First-principles data

a near-interface V_Al in a pseudomorphic Al0.5Ga0.5N/GaN(0001) heterostructure (3.5 Å deep in Al0.5Ga0.5N, from interface 2 (N-polar (000-1) GaN against Al0.5Ga0.5N), 4-fold N coordinated) was studied in HSE (remark: one site in one model; a broken-symmetry spin state; this method missed its lab check), where its disproportionation energy U_eff for 2 D^q → D^(q+1) + D^(q−1), q = 0 equals 0.69 eV.
the reaction W(CH3)6(g) + SiH4(g) → W(SiH3)(CH3)5(g) + CH4(g) was studied in PBE0-D3(BJ)//ωB97X-D3(BJ) (remark: not checked against measurements), where its activation enthalpy ΔH‡ at 298 K for the singlet pathway from isolated reactants equals 41.2 kJ/mol.
Within r²SCAN-D4/SMD//B3LYP-D4, the aqueous cleavage of the Si-O bond of Si(C(CH3)3)(OH)2-OSiH3 (a cluster model of a low-k film or a silane's monolayer) by water (model with 3 extra explicit waters, reacting associatively in pure water) (remark: this method missed its lab check; the change with temperature is unreliable) is found to have a log10 of the Eyring rate constant per bond (s⁻¹) in pure water at 80 °C of -4.3 and a log10 of the Eyring rate constant per bond (s⁻¹) in pure water at 160 °C of -3.0.
Within r²SCAN, S at the O position in HfZrO4 (HZO) (space group Pc, monoclinic) (O position, neighbour shell 2 Hf + 2 Zr averaging 2.19 Å, spin moment 1 μB at q = +5, 0 μB at q = +4, metastable at q = +4) (remark: it has rearranged away from the named sites; one charge is never the lowest (negative U); an unsure charge correction; one vibration describes it poorly; a lower structure may be missing; the host also self-traps holes; from an extrapolated curve; such barriers missed their lab check, and real ones can be far lower) is found to have a classical hole trapping barrier from configuration-coordinate potential energy curves, defect charge +4 before capture of 0.40 eV and an activation barrier for capture of a hole at charge +4, Marcus model of 0.28 eV.